compound & space group & method & result \\
\hline
triclinic sodium silver lead chloride Na$_{2}$AgPbCl$_{8}$ & No. 2 & r2SCAN+rVV10 shifted to the HSE06 gap & long-wavelength refractive index 2.05; ion-clamped dielectric constant 4.21; n(589 nm) 2.05; birefringence Δn at long wavelengths 0.439; double refraction for 589 nm light 0.494; optical absorption edge at 1 μm⁻¹ (direct transitions only) 1.69 eV \\
SrCeCuSeS2 & Cmcm & r2SCAN shifted to the HSE06 gap & long-wavelength refractive index 2.28; ion-clamped dielectric constant 5.20; n(589 nm) 2.37; birefringence Δn at long wavelengths 0.093; double refraction for 589 nm light 0.118; optical absorption edge at 1 μm⁻¹ (direct transitions only) 2.83 eV \\
monoclinic yttrium nickel manganese oxide Y$_{2}$NiMnO$_{6}$ & No. 12 & r2SCAN+U shifted to the HSE06 gap & long-wavelength refractive index 2.31; ion-clamped dielectric constant 5.34; n(589 nm) 2.45; birefringence Δn at long wavelengths 0.045; double refraction for 589 nm light 0.047; Abbe's number 11 \\
Cs2BaV2O7 & R-3m & r2SCAN shifted to the HSE06 gap & long-wavelength refractive index 1.72; ion-clamped dielectric constant 2.97; n(589 nm) 1.76; birefringence Δn at long wavelengths 0.062; double refraction for 589 nm light 0.064; Abbe's number 28 \\
SrMn3Br8 & R-3m & r2SCAN+U+rVV10 shifted to the HSE06 gap & long-wavelength refractive index 1.89; ion-clamped dielectric constant 3.56; n(589 nm) 1.93; birefringence Δn at long wavelengths 0.041; double refraction for 589 nm light 0.045; Abbe's number 30 \\
monoclinic lanthanum mercury sulfide La$_{2}$HgS$_{4}$ & No. 12 & r2SCAN+rVV10 shifted to the HSE06 gap & long-wavelength refractive index 2.38; ion-clamped dielectric constant 5.65; n(589 nm) 2.51; birefringence Δn at long wavelengths 0.283; double refraction for 589 nm light 0.342; Abbe's number 13 \\
Ru2TiGe & Fm-3m & r2SCAN shifted to the HSE06 gap & long-wavelength refractive index 4.90; ion-clamped dielectric constant 24.0; n(589 nm) 6.09; optical absorption edge at 1 μm⁻¹ (direct transitions only) 0.92 eV; computed absorption onset relative to the band gap 0.22 eV; optical absorption edge at 10 μm⁻¹ (direct transitions only) 1.86 eV \\
C16H12N2O2 & P-1 & r2SCAN+rVV10 shifted to the HSE06 gap & long-wavelength refractive index 1.88; ion-clamped dielectric constant 3.53; n(589 nm) 1.95; birefringence Δn at long wavelengths 0.443; double refraction for 589 nm light 0.502; Abbe's number 16 \\
Rb2AuCl & Cmcm & r2SCAN+rVV10 shifted to the HSE06 gap & long-wavelength refractive index 2.21; ion-clamped dielectric constant 4.89; n(589 nm) 2.37; birefringence Δn at long wavelengths 0.529; double refraction for 589 nm light 0.317; optical absorption edge at 1 μm⁻¹ (direct transitions only) 1.64 eV \\
Ca2BN2Cl & Pnma & r2SCAN shifted to the HSE06 gap & long-wavelength refractive index 1.88; ion-clamped dielectric constant 3.53; n(589 nm) 1.92; birefringence Δn at long wavelengths 0.153; double refraction for 589 nm light 0.172; Abbe's number 30 \\
triclinic C$_{2}$H$_{2}$CuN$_{3}$ & No. 2 & r2SCAN+rVV10 shifted to the HSE06 gap & long-wavelength refractive index 1.88; ion-clamped dielectric constant 3.52; n(589 nm) 1.93; birefringence Δn at long wavelengths 0.330; double refraction for 589 nm light 0.351; Abbe's number 24 \\
monoclinic CrCaSi$_{2}$O$_{6}$ & No. 15 & r2SCAN+U shifted to the HSE06 gap & long-wavelength refractive index 1.71; ion-clamped dielectric constant 2.93; n(589 nm) 1.73; birefringence Δn at long wavelengths 0.044; double refraction for 589 nm light 0.048; Abbe's number 43 \\